1. Zn2GaBiO6 (space group R3): DFT (PBEsol) K$_{0}$ 172 GPa